Simulation summary

At the GGA-PBEsol level, P at the Σ9 (111)/(-1-15) asymmetric [1-10] tilt boundary of an fcc Cu bicrystal (Γ = 1/1.00 atoms/nm²) (remark: the same calculation in r2SCAN missed its lab check) shows an impurity segregation energy from substitutional solution in bulk copper, energetically most favourable site (negative if bound) of -0.47 eV.